Task: estimate the r2SCAN+rVV10 result for a film of orthorhombic LaScO3(100) on bcc Mo(110) (remark: this method missed its lab check).
Answer: film's out-of-plane static permittivity 27.9

Q: What does r2SCAN+rVV10 give for a film of cubic ZrO2(111) on 1L ZrS2 (remark: it rests on a soft mode; this method missed its lab check)?
A: The film's out-of-plane static permittivity is 37.4.

Q: What does r2SCAN+rVV10 give for a film of tetragonal LaOCl(001) on fcc Al(100) (remark: this method missed its lab check)?
A: The film's out-of-plane static permittivity is 10.5.

Task: estimate the r2SCAN+rVV10 result for C2/m Al2O3(100) on P42/mnm IrO2(101) (remark: this method missed its lab check).
Answer: film's out-of-plane static permittivity 8.13

Task: estimate the r2SCAN+rVV10 result for a film of trigonal Mg(OH)2(0001) on hexagonal Ru(0001) (remark: this method missed its lab check).
Answer: film's out-of-plane static permittivity 4.21

Task: estimate the r2SCAN+rVV10 result for a film of trigonal SiO2(01-11) on bcc Ta(100) (remark: carriers leaked into the film; this method missed its lab check).
Answer: film's out-of-plane static permittivity 4.67

Q: What does r2SCAN+rVV10 give for a film of orthorhombic YAlO3(001) on cubic TiN(100) (remark: this method missed its lab check)?
A: The film's out-of-plane static permittivity is 17.3.

Q: What does r2SCAN+rVV10 give for Pnma YF3(111) on Im-3m Ta(110) (remark: this method missed its lab check)?
A: The film's out-of-plane static permittivity is 11.4.

Q: What does r2SCAN+rVV10 give for a film of rhombohedral YOF(0001) on fcc Cu(111) (remark: this method missed its lab check)?
A: The film's out-of-plane static permittivity is 11.3.

Task: estimate the r2SCAN+rVV10 result for a film of fluorite CaF2(110) on bcc W(110) (remark: this method missed its lab check).
Answer: film's out-of-plane static permittivity 6.98

Task: estimate the r2SCAN+rVV10 result for a film of hexagonal BN(0001) on δ-NbN(100) (remark: this method missed its lab check).
Answer: film's out-of-plane static permittivity 3.27

Task: estimate the r2SCAN+rVV10 result for a film of orthorhombic AlGaN2(100) on tetragonal TiAl(101) (remark: this method missed its lab check).
Answer: film's out-of-plane static permittivity 8.76

Q: What does r2SCAN+rVV10 give for a film of cubic Lu2O3(110) on fcc Ag(110) (remark: this method missed its lab check)?
A: The film's out-of-plane static permittivity is 12.4.

Task: estimate the r2SCAN+rVV10 result for a film of tetragonal Zr3GeO8(101) on hexagonal WC(11-20) (remark: this method missed its lab check).
Answer: film's out-of-plane static permittivity 26.4

Task: estimate the r2SCAN+rVV10 result for a film of cubic ZrO2(110) (distorted by relaxation) on cubic NiAl(110) (remark: it rests on a soft mode; this method missed its lab check).
Answer: film's out-of-plane static permittivity 31.2

Q: What does r2SCAN+rVV10 give for a film of monoclinic Y2SiO5(20-1) on phosphorene, which rearranged (remark: this method missed its lab check)?
A: The film's out-of-plane static permittivity is 10.9.